Simulation summary

substitutional F at the O site in a-InGaZnO with In:Ga:Zn = 1:2:1; r2SCAN meta-GGA (remark: a learned potential made the glass; not checked against measurements; the sites that gave a value needn't be typical); standard deviation over sites of the Fermi level, counted upwards from the conduction band minimum, at which the ion takes two electrons and parts into a neutral O vacancy and a distant ion (charge +1): 0.22 eV